First-principles data

Q: What does r²SCAN on HSE06 geometries give for a complex of a substitutional Ge impurity at the Al site and an Al monovacancy (Ge_{Al}–V_{Al}) in α-alumina (R-3c) (charge -1, spin 1/2, about C1 symmetry, nucleus: Al with 6 O at 1.84 to 1.99 Å, 1.99 Å from the atom with the most spin)?
A: The quadrupole coupling constant CQ(²⁷Al) is 4.02 MHz and the integrated spin magnetization in the atom's Voronoi volume is -0.006 electrons.